Computed values

rutile-type ruthenium oxide, carbon-for-oxygen substitution (C_O), 1 out of 16
functional: DFT (r2SCAN)
substitution energy: 4.02 eV

AlGa5As2Sb4 (Pm, #6), tin-for-aluminum substitution (Sn_Al), 1 out of 4
functional: DFT (PBEsol)
remark: doubtful
substitution energy: 0.65 eV

orthorhombic ruthenium diboride, germanium-for-ruthenium substitution (Ge_Ru), 1 out of 8
functional: DFT (r2SCAN)
substitution energy: 4.80 eV

LaVO4 (P21/c), Cd substituting for V, 1 in 4
functional: hybrid DFT (HSE06)
substitution energy: 11.90 eV